Calculated properties

Calculations on Au on the In site in InPd₃ (space group Pm3̄m) (1/8 substitution) with DFT (LDA) (remark: doubtful: it includes the strain energy of another functional's geometry) yield a substitution energy of 1.74 eV.
With DFT (r2SCAN), we obtain for Sb on the Si site in OSiY (space group R3̄m) (1/14 substitution) a substitution energy of 1.15 eV.
Calculations on Ba on the Y site in OSe₂VY (space group C2/m) (1/6 substitution) with DFT (r2SCAN) yield a substitution energy of 1.80 eV.
With hybrid DFT (HSE06), we obtain for Li on the Ga site in BGa₂LaRu₂ (space group P4/mmm) (1/8 substitution) a substitution energy of 1.58 eV.
With DFT (r2SCAN), we obtain for W on the Ta site in MoNbP₃Ta (space group P3m1) (1/4 substitution) a substitution energy of 1.02 eV.
With r²SCAN+D3(BJ), we obtain for Te on the S site (next to 2 Sn and 1 Ta) in S₄Se₄Sn₃Ta (space group P2/m) (1/8 substitution) a substitution energy of 1.01 eV.
With DFT-PBEsol, we obtain for Rb on the Ba site (next to 2 Ag and 10 Ga) in AgBa₂Ga₃ (space group Fmmm) (1/8 substitution) a substitution energy of 1.60 eV.
With DFT-PBEsol, we obtain for S substituting for Sb (site 4 of 4) in HgGa4Sb4Se (space group Cm) (1 in 12) (remark: doubtful) a substitution energy of 0.04 eV.
With DFT-PBEsol, we obtain for Mg on the In site in InPd₂Zn (space group P4/mmm) (1/8 substitution) a substitution energy of -0.71 eV.
Calculations on Ti on the Ba site in Ba₂CuO₃ (space group Immm) (1/10 substitution) with PET-OMat-S (machine-learned potential) yield a substitution energy of -0.86 eV.
With DFT-PBEsol, we obtain for H substituting for N in pyrite-type PdN2 (space group Pa-3) (1 in 32) (remark: doubtful) a substitution energy of 0.73 eV.
Calculations on C substituting for O (site 4 of 4) in monoclinic LaTaO4 (space group P21/c) (1 in 16) with DFT-PBEsol yield a substitution energy of 8.67 eV.
Calculations on Cd on the Ga site (site 4 of 4) in Al₃As₈Ga₄In (space group Pm) (1/16 substitution) with DFT (r2SCAN) (remark: doubtful) yield a substitution energy of 1.16 eV.
Calculations on Pt substituting for Ni in Heusler LiNi2Ge (space group Fm-3m) (1 in 16) with OFR2 (remark: doubtful: it includes the strain energy of another functional's geometry) yield a substitution energy of -0.33 eV.
Calculations on Re on the Mo site (next to 2 Mo and 6 V) in Mo₄V₃ (space group R3̄) (1/16 substitution) with DFT (r2SCAN) yield a substitution energy of -0.68 eV.